{"compound": "HfSe2O6", "space_group": "P2_1/c, monoclinic", "system": "p-type transport", "method": "r²SCAN + SOC", "Seebeck coefficient α for a doping density of 1e+18/cm³ at 900 K [μV/K]": 841, "Seebeck coefficient α for a doping density of 1e+19/cm³ at 900 K [μV/K]": 643, "Seebeck coefficient α for a doping density of 1e+20/cm³ at 900 K [μV/K]": 445, "Seebeck coefficient α for a doping density of 1e+21/cm³ at 900 K [μV/K]": 248}
{"compound": "TiLu2O5", "space_group": "Cmcm, orthorhombic", "system": "electron transport", "method": "r²SCAN + SOC", "remark": "The electrons are so heavy that they may hop rather than move in bands, which the calculation assumes", "Seebeck coefficient α for a doping density of 1e+18/cm³ at 900 K [μV/K]": -862, "Seebeck coefficient α for a doping density of 1e+19/cm³ at 900 K [μV/K]": -663, "Seebeck coefficient α for a doping density of 1e+20/cm³ at 900 K [μV/K]": -465, "Seebeck coefficient α for a doping density of 1e+21/cm³ at 900 K [μV/K]": -265}
{"compound": "HfS3", "space_group": "P2_1/m, monoclinic", "system": "electron transport", "method": "r²SCAN + SOC", "Seebeck coefficient α for a doping density of 1e+18/cm³ at 900 K [μV/K]": -666, "Seebeck coefficient α for a doping density of 1e+19/cm³ at 900 K [μV/K]": -470, "Seebeck coefficient α for a doping density of 1e+20/cm³ at 900 K [μV/K]": -277, "Seebeck coefficient α for a doping density of 1e+21/cm³ at 900 K [μV/K]": -124}
{"compound": "Al2Ca3P4", "space_group": "C2/c, monoclinic", "system": "p-type transport", "method": "r²SCAN + SOC", "Seebeck coefficient α for a doping density of 1e+18/cm³ at 900 K [μV/K]": 566, "Seebeck coefficient α for a doping density of 1e+19/cm³ at 900 K [μV/K]": 370, "Seebeck coefficient α for a doping density of 1e+20/cm³ at 900 K [μV/K]": 187, "Seebeck coefficient α for a doping density of 1e+21/cm³ at 900 K [μV/K]": 71}
{"compound": "YbClF", "space_group": "P4/nmm, tetragonal", "system": "electron transport", "method": "r²SCAN + SOC", "remark": "The undoped crystal's own electrons and holes change the coefficient by 10 μV/K or more up to 10¹⁹ per cm³ at 600 K and up to 10²⁰ at 900 K, and the second set's often at heavier doping and lower temperature too. Those values hang on the gap, and on giving electrons and holes the same relaxation time. r2SCAN usually makes a gap too narrow. HSE06 gives these bands a gap of 2.61 eV", "Seebeck coefficient α for a doping density of 1e+18/cm³ at 900 K [μV/K]": -226, "Seebeck coefficient α for a doping density of 1e+19/cm³ at 900 K [μV/K]": -223, "Seebeck coefficient α for a doping density of 1e+20/cm³ at 900 K [μV/K]": -189, "Seebeck coefficient α for a doping density of 1e+21/cm³ at 900 K [μV/K]": -76}
{"compound": "NbLi5O5", "space_group": "C2/c, monoclinic", "system": "electron transport", "method": "r²SCAN + SOC", "Seebeck coefficient α for a doping density of 1e+18/cm³ at 900 K [μV/K]": -700, "Seebeck coefficient α for a doping density of 1e+19/cm³ at 900 K [μV/K]": -502, "Seebeck coefficient α for a doping density of 1e+20/cm³ at 900 K [μV/K]": -310, "Seebeck coefficient α for a doping density of 1e+21/cm³ at 900 K [μV/K]": -152}
{"compound": "Ba3Y2O6", "space_group": "I4/mmm", "system": "electrons", "method": "r²SCAN + SOC", "Seebeck coefficient α for a doping density of 1e+18/cm³ at 900 K [μV/K]": -652, "Seebeck coefficient α for a doping density of 1e+19/cm³ at 900 K [μV/K]": -454, "Seebeck coefficient α for a doping density of 1e+20/cm³ at 900 K [μV/K]": -256, "Seebeck coefficient α for a doping density of 1e+21/cm³ at 900 K [μV/K]": -75}
{"compound": "ZnY2BaO5", "space_group": "Pnma, orthorhombic", "system": "electron transport", "method": "HSE06 + SOC", "Seebeck coefficient α for a doping density of 1e+18/cm³ at 900 K [μV/K]": -680, "Seebeck coefficient α for a doping density of 1e+19/cm³ at 900 K [μV/K]": -482, "Seebeck coefficient α for a doping density of 1e+20/cm³ at 900 K [μV/K]": -286, "Seebeck coefficient α for a doping density of 1e+21/cm³ at 900 K [μV/K]": -102}
{"compound": "ZnO", "space_group": "P6_3mc, hexagonal", "system": "p-type transport", "method": "r²SCAN + SOC", "remark": "The undoped crystal's own electrons and holes change the coefficient by 10 μV/K or more up to 10¹⁸ per cm³ at 900 K, and the second set's often at heavier doping and lower temperature too. Those values hang on the gap, and on giving electrons and holes the same relaxation time. r2SCAN usually makes a gap too narrow. HSE06 gives these bands a gap of 2.43 eV", "Seebeck coefficient α for a doping density of 1e+18/cm³ at 900 K [μV/K]": 728, "Seebeck coefficient α for a doping density of 1e+19/cm³ at 900 K [μV/K]": 600, "Seebeck coefficient α for a doping density of 1e+20/cm³ at 900 K [μV/K]": 404, "Seebeck coefficient α for a doping density of 1e+21/cm³ at 900 K [μV/K]": 215}
{"compound": "Al5AgTe8", "space_group": "P-42m, tetragonal", "system": "electron transport", "method": "HSE06 + SOC", "Seebeck coefficient α for a doping density of 1e+18/cm³ at 900 K [μV/K]": -679, "Seebeck coefficient α for a doping density of 1e+19/cm³ at 900 K [μV/K]": -481, "Seebeck coefficient α for a doping density of 1e+20/cm³ at 900 K [μV/K]": -289, "Seebeck coefficient α for a doping density of 1e+21/cm³ at 900 K [μV/K]": -125}
{"compound": "Sn3Se2S2", "space_group": "C2/m, monoclinic", "system": "electron transport", "method": "HSE06 + SOC", "Seebeck coefficient α for a doping density of 1e+18/cm³ at 900 K [μV/K]": -520, "Seebeck coefficient α for a doping density of 1e+19/cm³ at 900 K [μV/K]": -361, "Seebeck coefficient α for a doping density of 1e+20/cm³ at 900 K [μV/K]": -179, "Seebeck coefficient α for a doping density of 1e+21/cm³ at 900 K [μV/K]": -91}
{"compound": "ZnCaSrN2", "space_group": "I4mm, tetragonal", "system": "p-type transport", "method": "HSE06 + SOC", "Seebeck coefficient α for a doping density of 1e+18/cm³ at 900 K [μV/K]": 736, "Seebeck coefficient α for a doping density of 1e+19/cm³ at 900 K [μV/K]": 537, "Seebeck coefficient α for a doping density of 1e+20/cm³ at 900 K [μV/K]": 340, "Seebeck coefficient α for a doping density of 1e+21/cm³ at 900 K [μV/K]": 149}
{"compound": "AlSiP", "space_group": "P3m1, trigonal", "system": "p-type transport", "method": "HSE06 + SOC", "Seebeck coefficient α for a doping density of 1e+18/cm³ at 900 K [μV/K]": 675, "Seebeck coefficient α for a doping density of 1e+19/cm³ at 900 K [μV/K]": 477, "Seebeck coefficient α for a doping density of 1e+20/cm³ at 900 K [μV/K]": 283, "Seebeck coefficient α for a doping density of 1e+21/cm³ at 900 K [μV/K]": 115}
{"compound": "Zn2GeSiAs4", "space_group": "I-42m, tetragonal", "system": "electron transport", "method": "r²SCAN + SOC", "remark": "The undoped crystal's own electrons and holes change the coefficient by 10 μV/K or more up to 10¹⁹ per cm³ at 300 K, up to 10¹⁹ at 600 K and up to 10²⁰ at 900 K, and the second set's often at heavier doping and lower temperature too. Those values hang on the overlap, and on giving electrons and holes the same relaxation time. r2SCAN can close a real gap. HSE06 gives these bands a gap of 0.35 eV", "Seebeck coefficient α for a doping density of 1e+18/cm³ at 900 K [μV/K]": -34, "Seebeck coefficient α for a doping density of 1e+19/cm³ at 900 K [μV/K]": -55, "Seebeck coefficient α for a doping density of 1e+20/cm³ at 900 K [μV/K]": -117}
{"compound": "PbS2", "space_group": "I4/mcm", "system": "electrons", "method": "r²SCAN + SOC", "remark": "The undoped crystal's own electrons and holes change the coefficient by 10 μV/K or more up to 10¹⁹ per cm³ at 300 K, up to 10¹⁹ at 600 K and up to 10²⁰ at 900 K, and the second set's often at heavier doping and lower temperature too. Those values hang on the gap, and on giving electrons and holes the same relaxation time. r2SCAN usually makes a gap too narrow. HSE06 gives these bands a gap of 0.25 eV", "Seebeck coefficient α for a doping density of 1e+18/cm³ at 900 K [μV/K]": -50, "Seebeck coefficient α for a doping density of 1e+19/cm³ at 900 K [μV/K]": -96, "Seebeck coefficient α for a doping density of 1e+20/cm³ at 900 K [μV/K]": -156, "Seebeck coefficient α for a doping density of 1e+21/cm³ at 900 K [μV/K]": -52}
{"compound": "Sr2NBr", "space_group": "R-3m", "system": "holes", "method": "HSE06 + SOC", "remark": "The holes are so heavy that they may hop rather than move in bands, which the calculation assumes", "Seebeck coefficient α for a doping density of 1e+18/cm³ at 900 K [μV/K]": 951, "Seebeck coefficient α for a doping density of 1e+19/cm³ at 900 K [μV/K]": 752, "Seebeck coefficient α for a doping density of 1e+20/cm³ at 900 K [μV/K]": 554, "Seebeck coefficient α for a doping density of 1e+21/cm³ at 900 K [μV/K]": 355}
{"compound": "ordered Sn0.5Ge0.5O2", "space_group": "I4_1md, tetragonal", "system": "electron transport", "method": "HSE06 + SOC", "Seebeck coefficient α for a doping density of 1e+18/cm³ at 900 K [μV/K]": -458, "Seebeck coefficient α for a doping density of 1e+19/cm³ at 900 K [μV/K]": -264, "Seebeck coefficient α for a doping density of 1e+20/cm³ at 900 K [μV/K]": -101}
{"compound": "Zr3Lu4O12", "space_group": "P1, triclinic", "system": "electron transport", "method": "r²SCAN + SOC", "Seebeck coefficient α for a doping density of 1e+18/cm³ at 900 K [μV/K]": -807, "Seebeck coefficient α for a doping density of 1e+19/cm³ at 900 K [μV/K]": -609, "Seebeck coefficient α for a doping density of 1e+20/cm³ at 900 K [μV/K]": -411, "Seebeck coefficient α for a doping density of 1e+21/cm³ at 900 K [μV/K]": -214}
{"compound": "AuTeI", "space_group": "P21/c", "system": "electrons", "method": "r²SCAN + SOC", "remark": "The undoped crystal's own electrons and holes change the coefficient by 10 μV/K or more up to 10¹⁹ per cm³ at 900 K, and the second set's often at heavier doping and lower temperature too. Those values hang on the gap, and on giving electrons and holes the same relaxation time. r2SCAN usually makes a gap too narrow. HSE06 gives these bands a gap of 1.15 eV", "Seebeck coefficient α for a doping density of 1e+18/cm³ at 900 K [μV/K]": -221, "Seebeck coefficient α for a doping density of 1e+19/cm³ at 900 K [μV/K]": -494, "Seebeck coefficient α for a doping density of 1e+20/cm³ at 900 K [μV/K]": -347, "Seebeck coefficient α for a doping density of 1e+21/cm³ at 900 K [μV/K]": -154}
{"compound": "Sn2P2Se6", "space_group": "P2_1/c, monoclinic", "system": "electron transport", "method": "HSE06 + SOC", "Seebeck coefficient α for a doping density of 1e+18/cm³ at 900 K [μV/K]": -623, "Seebeck coefficient α for a doping density of 1e+19/cm³ at 900 K [μV/K]": -425, "Seebeck coefficient α for a doping density of 1e+20/cm³ at 900 K [μV/K]": -228, "Seebeck coefficient α for a doping density of 1e+21/cm³ at 900 K [μV/K]": -63}
{"compound": "NdCsO2", "space_group": "P6_3/mmc, hexagonal", "system": "p-type transport", "method": "HSE06", "Seebeck coefficient α for a doping density of 1e+18/cm³ at 900 K [μV/K]": 910, "Seebeck coefficient α for a doping density of 1e+19/cm³ at 900 K [μV/K]": 712, "Seebeck coefficient α for a doping density of 1e+20/cm³ at 900 K [μV/K]": 514, "Seebeck coefficient α for a doping density of 1e+21/cm³ at 900 K [μV/K]": 318}
{"compound": "NbOI2", "space_group": "C2, monoclinic", "system": "electron transport", "method": "r²SCAN + SOC", "remark": "The undoped crystal's own electrons and holes change the coefficient by 10 μV/K or more up to 10¹⁸ per cm³ at 900 K, and the second set's often at heavier doping and lower temperature too. Those values hang on the gap, and on giving electrons and holes the same relaxation time. r2SCAN usually makes a gap too narrow. HSE06 gives these bands a gap of 1.61 eV", "Seebeck coefficient α for a doping density of 1e+18/cm³ at 900 K [μV/K]": -525, "Seebeck coefficient α for a doping density of 1e+19/cm³ at 900 K [μV/K]": -504, "Seebeck coefficient α for a doping density of 1e+20/cm³ at 900 K [μV/K]": -311, "Seebeck coefficient α for a doping density of 1e+21/cm³ at 900 K [μV/K]": -123}
{"compound": "ThRhSb", "space_group": "F-43m", "system": "electrons", "method": "r²SCAN + SOC", "remark": "The undoped crystal's own electrons and holes change the coefficient by 10 μV/K or more up to 10¹⁹ per cm³ at 900 K, and the second set's often at heavier doping and lower temperature too. Those values hang on the gap, and on giving electrons and holes the same relaxation time. HSE06 gives these bands a gap of 1.15 eV", "Seebeck coefficient α for a doping density of 1e+18/cm³ at 900 K [μV/K]": -290, "Seebeck coefficient α for a doping density of 1e+19/cm³ at 900 K [μV/K]": -495, "Seebeck coefficient α for a doping density of 1e+20/cm³ at 900 K [μV/K]": -317, "Seebeck coefficient α for a doping density of 1e+21/cm³ at 900 K [μV/K]": -146}
{"compound": "antipolar orthorhombic ZrO2", "system": "p-type transport", "method": "HSE06 + SOC", "Seebeck coefficient α for a doping density of 1e+18/cm³ at 900 K [μV/K]": 774, "Seebeck coefficient α for a doping density of 1e+19/cm³ at 900 K [μV/K]": 576, "Seebeck coefficient α for a doping density of 1e+20/cm³ at 900 K [μV/K]": 377, "Seebeck coefficient α for a doping density of 1e+21/cm³ at 900 K [μV/K]": 178}
{"compound": "C2H6N4NaO4P", "space_group": "C2/c, monoclinic", "system": "electron transport", "method": "r²SCAN + SOC", "Seebeck coefficient α for a doping density of 1e+18/cm³ at 900 K [μV/K]": -705, "Seebeck coefficient α for a doping density of 1e+19/cm³ at 900 K [μV/K]": -507, "Seebeck coefficient α for a doping density of 1e+20/cm³ at 900 K [μV/K]": -310, "Seebeck coefficient α for a doping density of 1e+21/cm³ at 900 K [μV/K]": -121}
{"compound": "CdC5ONH5Cl2", "space_group": "C2/c, monoclinic", "system": "p-type transport", "method": "HSE06 + SOC", "Seebeck coefficient α for a doping density of 1e+18/cm³ at 900 K [μV/K]": 756, "Seebeck coefficient α for a doping density of 1e+19/cm³ at 900 K [μV/K]": 558, "Seebeck coefficient α for a doping density of 1e+20/cm³ at 900 K [μV/K]": 359, "Seebeck coefficient α for a doping density of 1e+21/cm³ at 900 K [μV/K]": 150}
{"compound": "CaTi4(PO4)6", "space_group": "R-3", "system": "electrons", "method": "r²SCAN + SOC", "remark": "The electrons are so heavy that they may hop rather than move in bands, which the calculation assumes", "Seebeck coefficient α for a doping density of 1e+18/cm³ at 900 K [μV/K]": -880, "Seebeck coefficient α for a doping density of 1e+19/cm³ at 900 K [μV/K]": -681, "Seebeck coefficient α for a doping density of 1e+20/cm³ at 900 K [μV/K]": -483, "Seebeck coefficient α for a doping density of 1e+21/cm³ at 900 K [μV/K]": -284}
{"compound": "Bi4Ca3Ba2", "space_group": "P2_1/c, monoclinic", "system": "electron transport", "method": "HSE06 + SOC", "Seebeck coefficient α for a doping density of 1e+18/cm³ at 900 K [μV/K]": 135, "Seebeck coefficient α for a doping density of 1e+19/cm³ at 900 K [μV/K]": 97, "Seebeck coefficient α for a doping density of 1e+20/cm³ at 900 K [μV/K]": -185, "Seebeck coefficient α for a doping density of 1e+21/cm³ at 900 K [μV/K]": -129}
{"compound": "Ca3SiO", "space_group": "Imma", "system": "electrons", "method": "HSE06 + SOC", "Seebeck coefficient α for a doping density of 1e+18/cm³ at 900 K [μV/K]": -159, "Seebeck coefficient α for a doping density of 1e+19/cm³ at 900 K [μV/K]": -314, "Seebeck coefficient α for a doping density of 1e+20/cm³ at 900 K [μV/K]": -154}
{"compound": "SnAu2CaSe4", "space_group": "I222, orthorhombic", "system": "electron transport", "method": "HSE06 + SOC", "Seebeck coefficient α for a doping density of 1e+18/cm³ at 900 K [μV/K]": -587, "Seebeck coefficient α for a doping density of 1e+19/cm³ at 900 K [μV/K]": -391, "Seebeck coefficient α for a doping density of 1e+20/cm³ at 900 K [μV/K]": -214, "Seebeck coefficient α for a doping density of 1e+21/cm³ at 900 K [μV/K]": -95}
{"compound": "SrSiP2", "space_group": "I-42d", "system": "holes", "method": "HSE06 + SOC", "Seebeck coefficient α for a doping density of 1e+18/cm³ at 900 K [μV/K]": 540, "Seebeck coefficient α for a doping density of 1e+19/cm³ at 900 K [μV/K]": 343, "Seebeck coefficient α for a doping density of 1e+20/cm³ at 900 K [μV/K]": 164}
{"compound": "Ga4HgP4Se", "space_group": "R3m, rhombohedral", "system": "electron transport", "method": "r²SCAN + SOC", "Seebeck coefficient α for a doping density of 1e+18/cm³ at 900 K [μV/K]": -596, "Seebeck coefficient α for a doping density of 1e+19/cm³ at 900 K [μV/K]": -408, "Seebeck coefficient α for a doping density of 1e+20/cm³ at 900 K [μV/K]": -250, "Seebeck coefficient α for a doping density of 1e+21/cm³ at 900 K [μV/K]": -117}